1. YMnPdSi2 (I-4m2): r²SCAN plasma energy ħω_p 2.40 eV, RMS Fermi velocity 3.44 ×10⁵ m/s, bulk resistivity × electron mean free path 31.2 ×10⁻¹⁶ Ω m², minimum plasma frequency 2.24 eV, largest principal plasma frequency 2.70 eV, ρ0λ along the best axis 24.5 ×10⁻¹⁶ Ω m²
2. LaMg₂PtGa (I4mm, #107): r²SCAN unscreened Drude ħω_p 5.03 eV, lowest principal unscreened plasma frequency 4.46 eV, energy of the lowest-lying plasmon 11.23 eV, plasmonic figure of merit −ε′/ε″ at 633 nm 0.74, absorptance averaged over the solar spectrum in the opaque limit 34 %, visible light transmittance of a 10 nm film 30 %
3. Ti₂MoZn (P4/mmm, #123): r²SCAN C_abs/V of a small sphere in water (400–700 nm) 10 μm²/μm³, C_abs/V of a small sphere in water (700–1350 nm) 5.5 μm²/μm³
4. Sc2TiO5 (Cmc21): r²SCAN average Bader volume per Sc atom 8.6 Å³, average Bader volume per Ti atom 7.2 Å³, average Bader volume per O atom 15.1 Å³
5. Cu2VO4(OH) (P212121): r²SCAN+U highest spin moment in any atom-centred sphere 0.73 μ_B, average spin splitting within 1 eV below the valence band maximum 0.007 eV, mean spin-splitting energy over the first 1 eV of the unoccupied bands 0.00 eV, E(best non-AM order) − E(best AM order) 0.2 meV per magnetic atom
6. TiVFe (Cmcm, #63): r²SCAN Ti 3d electron count per atom (filled states) 3.0, occupied Ti 3d band center relative to the Fermi level -1.71 eV, V 3d electron count per atom (filled states) 3.9, occupied V 3d band center relative to the Fermi level -1.69 eV, Fe 3d electron count per atom (filled states) 6.9, occupied Fe 3d band center relative to the Fermi level -2.14 eV
7. La₂Au₂Zn (C2/m, #12): r²SCAN plasma energy ħω_p 2.76 eV, RMS Fermi velocity 2.83 ×10⁵ m/s, bulk resistivity × electron mean free path 20.4 ×10⁻¹⁶ Ω m², minimum plasma frequency 2.53 eV, largest principal plasma frequency 2.88 eV, ρ0λ along the best axis 18.8 ×10⁻¹⁶ Ω m²
8. Mn₂PaTaO₈ (Imm2, #44): r²SCAN+U me*[100] 0.68 mₑ, conduction-band effective mass along b 9.4 mₑ
9. Ni₉Pt₂Ge (P4/mmm, #123): r²SCAN Ni–Ge nearest-neighbor distance 2.48 angstrom, nearest-neighbour spacing d(Ni–Ni) 2.48 angstrom, Ni–Pt nearest-neighbor distance 2.55 angstrom
10. Ta₅MnRu₆ (Immm, #71): r²SCAN Ta–Ru nearest-neighbor distance 2.68 angstrom, Mn–Ru nearest-neighbor distance 2.72 angstrom
11. Mg₂Pt₉Sb (P4/mmm, #123): r²SCAN magnitude of the Sb quadrupole coupling constant 86.8 MHz, highest Sb NQR frequency 26.0 MHz
12. Sm₂Ir₃Ge₅ (Ibam, #72): r²SCAN average Bader charge of Sm 1.64 e, average Bader charge of Ir -1.18 e, average Bader charge of Ge 0.05 e
13. RuRh₄Pd (P4/mmm, #123): r²SCAN bulk resistivity times mean free path along the axis where the product is largest 6.15 ×10⁻¹⁶ Ω m², transport spin polarisation -8 %
14. NiPtGe₂ (Pmn2₁, #31): r²SCAN Ge 4p electron count per atom (filled states) 2.8, occupied Ge 4p band center relative to the Fermi level -4.42 eV
15. basic mercury(II) sulfate (Hg₃O₂(SO₄)) (P3₁, #144): r²SCAN shifted to the HSE06 gap ordinary refractive index at 589 nm 2.11, refractive index at 589 nm for light polarized along c 1.93
16. Nb14WAl (P4/mmm): r²SCAN Nb 4d electron count per atom (filled states) 4.2, occupied Nb 4d band center relative to the Fermi level -1.77 eV, W 5d electron count per atom (filled states) 4.9, occupied W 5d band center relative to the Fermi level -2.03 eV, Al 3p electron count per atom (filled states) 2.3, occupied Al 3p band center relative to the Fermi level -2.59 eV